{"compound": "InGaAl2O6", "space_group": "Cm", "method": "SevenNet-0 (machine-learned potential)", "volume per atom [Å³/atom]": 11.2}
{"compound": "GaAl6BP8", "space_group": "F-43m", "method": "GFN1-xTB (tight binding)", "Hill shear modulus [GPa]": 37.38, "polycrystalline Young's modulus (Hill) [GPa]": 96.47, "highest phonon frequency at q = 0 for the cell used in the calculation [cm⁻¹]": 426.3, "alloy formation enthalpy from the P-43m parent compounds Al3GaP4 and Al3BP4 [meV/atom]": 19.93, "Poisson's ratio (Voigt–Reuss–Hill average)": 0.290, "hardness (Vickers, empirical estimate) [GPa]": 5.645}
{"compound": "WTaS3Se", "space_group": "P3m1", "system": "bismuth substituting for selenium (next to 3 W), 1 out of 6", "method": "rev-vdW-DF2", "substitutional energy [eV]": 2.29}
{"compound": "(001) rutile hafnium oxide surface", "system": "8.1 Å thick", "method": "PBE", "CBM depth below vacuum [eV]": 2.10, "experiment": "HfO2 (phase not stated): electron affinity 2.5 eV"}
{"compound": "PdPt4Co5", "space_group": "P4/mmm", "system": "gold substituting for platinum (site 1 of 2), 12.5% Au doping", "method": "PBEsol", "a-axis length [angstrom]": 2.655, "c-axis length [angstrom]": 18.38, "doped-site bond distance d_avg, averaged over the 12 nearest neighbours [angstrom]": 2.659, "relative change in volume per atom [%]": 0.721}
{"compound": "(0001) Pt2Si3 surface", "space_group": "P63/mmc", "system": "12.1 Å thick", "method": "PBE", "near-Fermi-level density of states (DOS, window half-width ≈ 0.2 eV) [states/eV per atom]": 0.306}
{"compound": "SnTaSeS3", "system": "2D sheet", "method": "r2SCAN", "electron work function [eV]": 5.42}
{"compound": "Hf2CSi", "space_group": "Imm2", "method": "SevenNet-0 (machine-learned potential)", "K0 [GPa]": 149}
{"compound": "Ti4NbRuC3N3", "space_group": "Pm", "method": "PET-MAD-S 1.6 (machine-learned potential)", "K0 [GPa]": 243}
{"compound": "(110) Heusler Co2FeGe surface", "space_group": "Fm-3m", "system": "8.1 Å thick", "method": "PET-OMat-S (machine-learned potential)", "surface formation energy [J m-2]": 1.57}
{"compound": "PdCo3", "space_group": "P-6m2", "method": "SevenNet-l3i5 (machine-learned potential)", "volume per atom [Å³/atom]": 12.2}
{"compound": "(001) Pb3Se2Te surface", "space_group": "Immm", "system": "19.8 Å thick", "method": "r2SCAN", "CBM depth below vacuum [eV]": 4.01}